Simulation summary

Tb2Ni12Ge7 (space group P-6, No. 174) was studied in r2SCAN, where its formation energy equals -0.48 eV/atom.
Within r²SCAN+U, CaCo3V4O12 (space group P1, No. 1) is found to have an energy of a vacancy of O in a face of 2.82 eV.
Within r²SCAN+rVV10, Pt2In3 (space group P-3m1, No. 164) is found to have a formation energy of -0.59 eV/atom.
Within band alignment in G0W0 (on r²SCAN's bands), the (010) surface of AlSiCN (space group Pmc21) (remark: about 0.8 eV more on a face of like energy) is found to have an ionisation energy by G0W0 of 5.09 eV and an electron affinity by G0W0 at the most stable face of 1.72 eV.
The (102) facet of Ti3Mn2Rh (space group P4/mmm, No. 123) was studied in r2SCAN, where its work function equals 4.05 eV.
Ba3Ge2N2 (space group P21/m) was studied in r2SCAN, where its bulk modulus equals 45 GPa.
Hf3CBi (space group Cmcm, No. 63) was studied in r2SCAN, where its volume equals 18.8 Å³/atom.
Within HSE06, Ba2SiS4 (barium orthothiosilicate) (space group P2_1/m, No. 11) is found to have a theoretical least direct gap of 4.16 eV and a theoretical band gap with spin-orbit coupling of 4.12 eV.
Within r2SCAN, BaCuSn2 (space group Cmcm, No. 63) is found to have a bulk modulus of 50 GPa.
Within r2SCAN, HfAu (space group P4/nmm) is found to have a magnetic moment of 0.00 μB/atom.
Within vdW-DF3-opt2, In3Se4 (space group R-3m, No. 166) is found to have a volume of 25.3 Å³/atom.
MnPd4 (space group I4/m, No. 87) was studied in r2SCAN, where its volume equals 14.9 Å³/atom.
Within PBEsol, V12Al3C8 (space group P6_3/mcm, No. 193) is found to have a formation energy of -0.62 eV/atom.
Within r2SCAN, BaPdGe3 (space group I4mm, No. 107) is found to have a density of 7.03 g/cm³, an energy above competing phases of -37 meV/atom, a cohesive energy of 4.14 eV/atom and a states at Fermi level of 0.35 per eV per atom.
Within r²SCAN+rVV10, the (01-12) surface of Cs2AgAl3F12 (space group R-3m) (remark: from the mean of two faces 0.6 eV apart; about 0.3 eV less on a face of like energy; a learned potential puts a cut that couldn't be used 0.06 J/m² lower) is found to have a semilocal electron affinity of 2.21 eV and a semilocal ionisation energy of 6.45 eV.
Within r2SCAN, BaHf3N4 (space group P6_3/mmc, No. 194) is found to have a shear modulus of 129 GPa and a Young's modulus of 316 GPa.
NbV3Te8 (space group P-6m2, No. 187) was studied in r²SCAN+rVV10, where its volume equals 26.3 Å³/atom.
Sc2Ni3IrSi4 (space group P4mm, No. 99) was studied in r2SCAN, where its theoretical band gap equals 0.00 eV.
Within r²SCAN+rVV10, the (010) facet of SbAsS3 (space group P2_1/c, No. 14) is found to have a surface energy of 0.19 J/m2.
NaTiSi2O6 pyroxene (space group C2/c, No. 15) was studied in r2SCAN, where its density equals 3.38 g/cm³, its energy above competing phases equals -15 meV/atom and its cohesive energy equals 6.17 eV/atom.
Within r2SCAN, ThMn2Ge2 (space group I4/mmm, No. 139) is found to have a density of 8.58 g/cm³, an energy above competing phases of -126 meV/atom, a cohesive energy of 4.63 eV/atom and a states at Fermi level of 0.26 per eV per atom.
ZrAsSe (space group P4/nmm, No. 129) was studied in r²SCAN+rVV10, where its formation energy equals -1.23 eV/atom.
Within r2SCAN, the (210) facet of Zr6CN2 (space group P4_2/mnm, No. 136) is found to have a surface energy of 2.07 J/m2.
Within r2SCAN, BiCuOS (bismuth copper oxysulfide) (space group P4/nmm, No. 129) is found to have a density of 8.29 g/cm³, an energy above competing phases of -27 meV/atom and a cohesive energy of 3.76 eV/atom.
Within r2SCAN, the (313) facet of GaAl2N3 (space group Cm, No. 8) is found to have a surface energy of 2.32 J/m2.
Within r²SCAN, against HSE06's band edges, a Ti atom occupying a Si lattice site in α-zinc orthosilicate is found to have a defect's donor level, below the conduction-band bottom of 4.29 eV, a defect's deepest level, from the nearer band edge of 0.55 eV, a peak of the defect's emission of 3.29 eV and a defect's classical barrier to capture of 2.71 eV.
A Zr atom occupying a Bi lattice site in Bi7Ta3O18 (space group P1, No. 1) was studied in the study of a defect in HSE06 (with r²SCAN's lattice and size correction), where its defect's donor level by HSE06, below the conduction-band bottom equals 0.54 eV, its defect's acceptor level by HSE06, above the valence-band top equals 3.15 eV and its defect's deepest level by HSE06, from the nearer band edge equals 0.54 eV.
Nd2N (space group R-3m, No. 166) was studied in r²SCAN+rVV10 (remark: 4f moments left out), where its magnetic moment equals 0.23 μB/atom.
Eu2CuH6 (space group I4/mmm, No. 139) was studied in r2SCAN, where its bulk modulus equals 65 GPa.
Within r²SCAN+rVV10, Ag2CuAsSe4 (space group I-42m, No. 121) is found to have a density of 5.81 g/cm³, an energy above competing phases of 67 meV/atom and a cohesive energy of 3.12 eV/atom.
Within r²SCANh, Zn16Se15I (space group Cm) is found to have a volume of 23.6 Å³/atom.
NiGeTeO6 (space group P-31c, No. 163) was studied in r²SCAN+U+rVV10, where its density equals 6.25 g/cm³ and its energy above competing phases equals 20 meV/atom.